DFT results

When the (110) surface plane of SiGeO₄ [C222₁] (15.0 Å film) is calculated with PBEsol (remark: doubtful), the mean nearest-neighbour (NN) spacing is 1.658 Å.
When the (111) surface plane of Te [Pm3̄m] (14.5 Å film) is calculated with LDA, the specific surface energy is 0.50 J/m2.
We ran PBE on the (100) surface of Cu2CoO3 [Pmmn] (3.8 Å film) (remark: not the ground state) and found that its CBM depth below vacuum is 5.66 eV.
We ran PBE on a 2D form of CdZnCl₄ [P2/m] (1 layer) (remark: doubtful: it includes the strain energy of another functional's geometry) and found that its ΔHf is -1.09 eV/atom.
We ran PW91 on the (0001) surface plane of alpha-quartz SiO₂ [P3₂21] (7.3 Å film) and found that its ionization potential is 8.58 eV. Experiment gives SiO2 (amorphous) an ionisation energy of 9.4 eV.
We ran rSCAN on a neutral Zr-on-Co antisite defect (Zr(Co)) in Zr₄Co₄BiSb₃ [P4̄3m] (24-atom cell) (remark: doubtful) and found that its net magnetic moment of the simulation cell (spin only) is 4.999 μB.
We ran MS2 on CsPbCl₃ [Pnma] (remark: doubtful: it includes the strain energy of another functional's geometry) and found that its ΔHf is -1.57 eV/atom.
We ran PBE on Sn-site vanadium in SnSi₂Ge₃ [P3m1] (1 in 4) and found that its DOS within ~0.4 eV of EF is 0.187 states/eV per atom, its DOS spin polarization near EF is 42.53 %, its net magnetic moment of the simulation cell (spin only) is 1.154 μB and its largest on-site spin moment is 1.422 μB.
When In₄Ga₄SbAs₃Bi₄ [R3m] is calculated with PET-OMAD-S (machine-learned potential), the mean atomic volume is 30.7 Å³ per atom.
We ran SCAN on Nb₃CN₂ [P6̄m2] and found that its DOS within ~0.4 eV of EF is 0.407 states/eV per atom.
When a 2D form of InTe [P6̄m2] (1 layer) is calculated with PBE+D3(BJ), the reciprocal of the direction-averaged inverse hole effective mass is 3.101 mₑ.
We ran PBEsol+D3 on In3GaSe3S [P3m1] and found that its calculated width of the largest electronic gap close to EF is 0.425 eV and its calculated occupied-unoccupied gap is 0.425 eV.
When the (010) surface plane of SnGeN₂ [Ima2] (7.8 Å film) is calculated with PBE, the specific surface energy is 0.96 J/m2.
We ran PBE on the (10-10) surface of InScO3 [P63/mmc] (12.0 Å film) and found that its mean nearest-neighbour (NN) spacing is 2.084 Å, its slab thickness d between the centres of the outermost atoms is 10.88 Å and its shortest nearest-neighbor distance is 1.940 Å.
When Ti₄CSe [F222] is calculated with PBEsol, the mean atomic volume is 16.2 Å³ per atom.
When Mn-site Ni (Ni(Mn)) in rutile MnF₂ (1 in 8) is calculated with PBEsol+U, the net magnetic moment of the simulation cell (spin only) is 3 μB and the largest on-site spin moment is 4.682 μB.
We ran PBE+D3(BJ) on a 2D form of ScBi₂SbTe₆ [Cm] (1 layer) and found that its ΔHf is -0.35 eV/atom.
We ran r²SCAN on Al₅P₃Sb₂ [I4̄m2] and found that its reciprocal of the direction-averaged inverse hole effective mass is 0.286 mₑ.
We ran PET-OMat-S (machine-learned potential) on the (110) surface plane of NaFeF₃ [Cmcm] (9.0 Å film) and found that its specific surface energy is 0.59 J/m2.
When Ni2GeSi [Pmn21] is calculated with MACE-MPA-0 (machine-learned potential), the bulk modulus K is 148 GPa.
When SrCaF₄ [P4/mmm] is calculated with PBE, the mean atomic volume is 15.3 Å³ per atom.
When GaAlP₂ [R3m] is calculated with PBEsol, the length of lattice vector a is 3.838 Å and the c lattice constant is 19.32 Å.
When Cd₄HgS₅ [Cm] is calculated with PBE, the length of lattice vector a is 7.285 Å, the unit-cell edge length b is 4.206 Å and the c lattice constant is 17.32 Å.
When the (001) surface of CrB [Cmcm] (4.3 Å film) is calculated with PBEsol, the mean nearest-neighbour (NN) spacing is 1.919 Å, the slab thickness d between the centres of the outermost atoms is 2.893 Å and the shortest nearest-neighbor distance is 1.742 Å.
We ran PBE+D3 on the (101̄1) surface plane of SnP₃ [R3̄m] (5.4 Å film) (remark: doubtful: it includes the strain energy of another functional's geometry) and found that its specific surface energy is 0.58 J/m2.
When a neutral O vacancy (V(O)) (site 1 of 4) in BaSrTi₂O₆ [P4mm] (30-atom cell, from the pure elements) is calculated with SevenNet-0 (machine-learned potential), the E_f is 4.99 eV.
When the (110) surface plane of AlSb [Cmcm] (12.5 Å film) is calculated with LDA (remark: doubtful: it includes the strain energy of another functional's geometry), the specific surface energy is 0.58 J/m2.
When the (110) surface plane of MoReS₂Te₂ [Imm2] (15.3 Å film) is calculated with PET-MAD-S 1.6 (machine-learned potential), the specific surface energy is 0.57 J/m2.
When the (110) surface plane of zinc-blende InSb [F4̄3m] (9.3 Å film) is calculated with PBE, the CBM depth below vacuum is 3.87 eV. Experimentally, it has an electron affinity of 4.59 eV (single crystal, (110) face, photoelectric threshold minus gap).
When the (010) surface plane of SrCa₃O₄ [C2/m] (6.9 Å film) is calculated with HSE06@PBE, the CBM depth below vacuum is 1.23 eV.
We ran PBE on the (11-20) surface of GaAl2AsSb2 [P3m1] (6.4 Å film) and found that its CBM depth below vacuum is 4.76 eV.
We ran LDA on a neutral Se vacancy (V(Se)) (next to 2 Bi and 4 Sb) in a sheet of Bi₃Sb₃Se₄Te₅ (30-atom cell) and found that its thickness t measured between outermost atomic centres is 7.161 Å, its average nearest-neighbor outward relaxation at the defect site is -0.122 Å and its greatest distance moved by any host atom is 0.202 Å.